Simulation summary

Q: What does r²SCAN give for ZnHg$_3$S$_2$Se$_2$ [P3m1] (+1% uniaxial deformation along [1$\bar{1}$00])?
A: The avg. transverse strain ε$_T$ is -0.369 %.

Q: What does r²SCAN give for ScCuSeTe [R3m] (-3% uniaxial deformation along [11$\bar{2}$0])?
A: The avg. transverse strain ε$_T$ is 1.187 %.

Q: What does r²SCAN give for IrSrGe$_3$ [I4mm] (+0.75% uniaxial deformation along [110])?
A: The avg. transverse strain ε$_T$ is -0.227 %.

Q: What does HSE give for M-Nb2O5 [I4/mmm] (-2% uniaxial strain along [110])?
A: The avg. transverse strain ε$_T$ is 0.407 %.

Task: estimate the rev-vdW-DF2 result for GeAs$_2$Te$_4$ [R$\bar{3}$m] (+2% uniaxial deformation along [11$\bar{2}$0]).
Answer: avg. transverse strain ε$_T$ -0.663 %

Task: estimate the HSE result for Zn3STe2 [P3m1] (+0.5% uniaxial strain along [1-100]).
Answer: avg. transverse strain ε$_T$ -0.131 %

Q: What does r²SCAN give for delta′-dititanium nitride [I4$_1$/amd] (+2.4% uniaxial deformation along [001])?
A: The avg. transverse strain ε$_T$ is -0.387 %.

Task: estimate the r²SCAN result for GeSi$_5$ [P$\bar{3}$m1] (-1% uniaxial deformation along [0001]).
Answer: avg. transverse strain ε$_T$ 0.164 %